First-principles data

- low-density a-InGaZnO4 (ρ = 5.24 g/cm³), In atom (bonded to 5 O at 2.05 to 2.64 Å), melt-quench model no. 4, without defects: LAK on r²SCAN geometries (remark: such values missed their lab check, which had only other elements; a learned potential made the glass; the sign means little, as η is near 1) quadrupole coupling C_Q of ¹¹⁵In -212 MHz
- (101)-oriented α-cristobalite SiO2 with 4.9 single surface silanol groups per square nanometer, etch step (*O)3Si(CH3) + HF(g) → (*O)3SiF + CH4(g) (HF replacing CH3), lateral cell size: 1.63 nm²: HSE06-D3(BJ)//r²SCAN+rVV10 with a CCSD(T) cluster correction (remark: r2SCAN+rVV10 missed its lab check on barriers) activation barrier (from the adsorbed state) 2.42 eV, transition-state energy (relative to the separated reactants) 1.84 eV, reverse barrier (from the adsorbed products) 3.33 eV